DFT results

formula & space group & method & result \\
\hline
AgCuWSe4 & #23 & r2SCAN+D4 & closest approach in energy of the top valence band to the next lower band around the VBM 0.11 eV; mh* along the lightest direction 0.59 m_e; maximum eigenvalue of the hole effective-mass tensor 45.21 m_e; energy separation between the highest and second-highest valence bands at the VBM k-point 0.15 eV; ratio of largest to smallest in-plane hole effective mass 1.6; lightest in-plane hole effective mass 0.59 m_e \\
ordered GeTe0.8S0.2 & #160 & r2SCAN+D4 & closest approach in energy of the top valence band to the next lower band around the VBM 0.14 eV; mh* along the lightest direction 0.40 m_e; maximum eigenvalue of the hole effective-mass tensor 2.80 m_e; energy separation between the highest and second-highest valence bands at the VBM k-point 0.34 eV; Nv*K* (electrons) 9.5 \\
HfAsI & #59 & r2SCAN+D4 & closest approach in energy of the top valence band to the next lower band around the VBM 0.01 eV; mh* along the lightest direction 0.12 m_e; maximum eigenvalue of the hole effective-mass tensor 0.77 m_e; energy separation between the highest and second-highest valence bands at the VBM k-point 0.05 eV; hole effective mass averaged in the layer plane 0.18 m_e \\
HfSeS & P3m1 & r2SCAN+D4 & closest approach in energy of the top valence band to the next lower band around the VBM 0.00 eV; mh* along the lightest direction 0.27 m_e; maximum eigenvalue of the hole effective-mass tensor 4.26 m_e; energy separation between the highest and second-highest valence bands at the VBM k-point 0.00 eV \\